{"compound": "clean (100)-oriented TiN surface", "system": "reaction thiophene → C4H3S* + H* (by C-H scission, with the H going to the surface's N), lateral cell area: 1.16 nm²", "method": "rev-vdW-DF2//r2SCAN+rVV10", "remark": "not checked against measurements; its electronic state is in doubt", "reaction energy (from the separated reactants to the adsorbed products) [eV]": 0.28}